Calculated properties

| compound | symmetry | system | functional | remark | result |
|---|---|---|---|---|---|
| Ca2MoO4 | Pbam | - | HSE06, of the electrons alone, at long wavelengths | - | refractive index 2.041; birefringence magnitude 0.244 |
| Mg3In2Se6 | R-3m, no. 166 | temperature: 300 | r2SCAN+rVV10 | - | isotopically pure average lattice thermal conductivity at 300 K (r2SCAN, BTE) 3.31 W m-1 K-1; τ_4ph⁻¹/τ_tot⁻¹ for heat-carrying modes (r2SCAN-BTE, T = 300 K) 13.0 %; r2SCAN BTE mean free path Λ_50 at 50% thermal conductivity accumulation at 300 K 29.0 nm |
| Ti4Fe2As3 | Amm2, no. 38 | (140)-oriented surface | DFT (r2SCAN) | - | surface energy per unit area 1.6 J m-2 |
| HfTi3N | Pm, no. 6 | spin-orbit: if heavy | Eliashberg theory (on r2SCAN's linear response, with PBEsol's spin-orbit correction) | - | superconducting transition temperature from isotropic Eliashberg theory 0.0 K; r2SCAN superconducting critical temperature from the anisotropic Eliashberg equations with any spin–orbit coupling (SOC) correction applied 0.0 K; electron-phonon coupling constant 0.22; ω_log (r2SCAN, with any SOC correction) 23.2 meV; γ (r2SCAN, with SOC correction if any) 6.18 mJ/(mol K²); product λ⟨ω²⟩ of EPC constant and mean square phonon frequency in r2SCAN, with any SOC correction 196 meV² |
| Pd6CuTe | Fm-3m | - | DFT (r2SCAN) | - | formation energy -0.1 eV atom⁻¹ |
| La4Co | I4_1/amd, no. 141 | (213)-oriented surface, no spin | r2SCAN+rVV10 | - | work function 2.7 eV |
| DyTiFe5Co6 | Imm2, no. 44 | (110)-oriented surface | DFT (r2SCAN) | - | surface energy per unit area 2.2 J m-2 |
| MgHgTe2 | I-42d, no. 122 | - | HSEsol | - | formation energy -0.6 eV atom⁻¹ |
| CsTmS2 | R-3m | (10-17) surface | r2SCAN+rVV10 | - | surface energy per unit area 0.6 J m-2 |
| NdSb | Fm-3m, no. 225 | - | DFT (r2SCAN) | - | phonon-limited resistivity at 300 K along the most conductive direction (r2SCAN) 27.40 μΩ cm |
| MgMnTe2 | P-4m2 | gap: HSE06, wavelength: 589, thickness: 200 | r2SCAN with independent particles and HSE06's gap, at 589 nm | - | refractive index at 589 nm (for photon energies below the direct gap) 2.52; Δn at 589 nm (for hν < direct E_g) 0.041 |
| Hf2Bi | I4/mmm | - | r2SCAN, intrinsic part, bands filled at 300 K | - | spin-Hall conductivity (SHC) at the r²SCAN level -616 ħ/e S/cm; r²SCAN intrinsic SHC for a spin current polarized along its flow direction 159 ħ/e S/cm |
| orthorhombic CaGe2O5 | - | - | DFT (r2SCAN) | - | LTC in the direction of easiest heat flow at 300 K from the phonon Boltzmann equation at the r2SCAN level 11.97 W m-1 K-1 |
| InSiS3 | P-31m | - | hybrid DFT (HSE06) | without LO-TO splitting | ω_max(Γ) 603 cm^-1 |
| Li3FeV4O12 | C2, no. 5 | - | r2SCAN+U | - | volumetric mass density 3.42 g cm⁻³; energy above the convex hull of competing phases 42 meV atom⁻¹ |
| Mo4BeC2 | Cmcm | - | DFT (r2SCAN) | - | hyperbolic bandwidth 0.00 eV; metric chroma (C*) 6; lightness index L* 80; a* value -1; CIE b* 6; intermediate-to-maximum principal plasma frequency ratio 0.84 |
| Cu2SiTe2Se | Cc | - | r2SCAN+rVV10 | - | G 29 GPa; Young's modulus (Y) 75 GPa |
| Ti3TlN | Pm-3m, no. 221 | - | DFT (PBEsol) | - | volumetric mass density 8.36 g cm⁻³; energy above the convex hull of competing phases 27 meV atom⁻¹; Fermi-level density of states 0.75 per eV per atom |
| rhombohedral SrUO4 | - | temperature: 300, mass of: U, mass: 87.6 | Boltzmann equation in r2SCAN, with U's mass set to 87.6 | - | coherence fraction κ_C/(κ_P + κ_C) at 300 K from r2SCAN BTE calculations with one element's mass modified 2.75 %; Γ_4ph/Γ_total of heat-carrying phonons at 300 K (r2SCAN, BTE, mass of one element changed) 4.6 %; phonon MFP at 50% κ_L accumulation at 300 K from the r2SCAN BTE with the atomic mass of one element modified 16.5 nm; BTE-calculated LTC along the a axis at 300 K using r2SCAN with one element assigned a different mass 8.73 W m-1 K-1; phonon thermal conductivity along the b axis at T = 300 K from r²SCAN Boltzmann transport calculations with the mass of one atomic species modified 8.73 W m-1 K-1; lattice thermal conductivity along the c axis at 300 K (BTE, r2SCAN, one element's mass modified) 10.69 W m-1 K-1 |
| Sc2SnO5 | Amm2, no. 38 | - | DD-r2SCANH with spin-orbit coupling | - | theoretical E_gap 5.6 eV |
| LuTaC2 | R-3m, no. 166 | - | DFT (r2SCAN) | - | magnetic moment 0.0 μ_B/atom |
| Ni2TiSi | P6_3/mmc, no. 194 | (10-12)-oriented surface, no spin | DFT (r2SCAN) | - | work function 4.1 eV |
| spinel ZnIn2O4 | Fd-3m | - | MPB, on r2SCAN with the gap of HSE06 | - | minimum pitch between two waveguides at 532 nm 954 nm |
| Tm2GaGe | P2_1/m, no. 11 | - | DFT (r2SCAN) | - | r2SCAN plasma frequency 3.61 eV; 300 K resistivity of 8-nm-wide square nanowires calculated with the r²SCAN functional 22.5 μΩ cm; phonon-limited resistivity at 77 K from the Ziman formula (r2SCAN) 5.99 μΩ cm; Drude relaxation time at 300 K (r2SCAN) 11.1 fs; phonon-limited (1/ρ)(dρ/dT) at T = 300 K 0.354 % per K; maximum-to-minimum directional resistivity ratio from the r²SCAN functional 6.07 |